First-principles data

Calculations on intermetallic CdTi$_{2}$Mo (#123) with r²SCAN yield a ρ(300 K) of 37 μΩ·cm. Calculations on intermetallic CdZrNi$_{2}$ (#123) with GGA-PBEsol yield a ρ(300 K) of 29 μΩ·cm. With r²SCAN, we obtain for Rh2PtCuAl4 (C222) a ρ(300 K) of 13 μΩ·cm. Calculations on intermetallic Ba$_{2}$Zn (#140) with GGA-PBEsol yield a ρ(300 K) of 86 μΩ·cm. With r²SCAN, we obtain for V$_{4}$ZnAlC$_{2}$ (vanadium zinc aluminum carbide) (#187) a ρ(300 K) of 48 μΩ·cm. With r²SCAN, we obtain for Sc$_{3}$C (scandium carbide) (#167) (in the unit cell of Sc$_{3}$O) (remark: doubtful) a ρ(300 K) of 226 μΩ·cm. Calculations on intermetallic Nb$_{2}$Au (#129) with GGA-PBEsol yield a ρ(300 K) of 29 μΩ·cm. With r²SCAN, we obtain for Zr$_{2}$VTiSi$_{4}$ (zirconium vanadium titanium silicide) (#6) a ρ(300 K) of 46 μΩ·cm.